Simulation summary

Compound & Case & Method & Remark & top interlayer relaxation Δd12 (negative = contraction) [%] \\
\hline
D513 Cu2Al3(11-20) with a flat, clean surface & 142 Å² surface cell & r²SCAN & - & 1.4 \\
bcc Mo(211) with a flat, clean surface & primitive surface cell & r²SCAN & - & -15.9 \\
Al-terminated D513 Ni2Al3(0001) with a flat, clean surface & (Ni) subsurface layer 1.00 Å below the top layer as cut, p(1×1) cell & r²SCAN & - & -9.6 \\
Al-terminated C2/m CuAl(001) with a flat, clean surface & cut with its top layer 0.22 Å above the next (Al) layer, termination variant 1, primitive surface cell, cell with β = 125° & r²SCAN & the bare face reconstructs in a wider cell & -99.0 \\
C11b MoSi2(110) with a flat, clean surface & primitive 2D unit cell of the surface & r²SCAN & - & -1.9 \\
clean Al-terminated Zr4Al3(0001) surface (P6/mmm) & primitive 2D unit cell of the surface & r²SCAN & - & -24.0 \\
Si-terminated CrB-type ScSi(110) with a flat, clean surface & cut with its top layer 0.60 Å above the next (Si) layer, primitive surface cell & r²SCAN & - & -16.3 \\
C49 HfSi2(001) with a flat, clean surface & primitive 2D unit cell of the surface & r²SCAN & - & -2.8 \\
clean, flat (010) facet of CrB-structured LuSi with Lu termination & (Si) subsurface layer 0.63 Å below the top layer as cut, p(1×1) cell & r²SCAN & - & -25.0 \\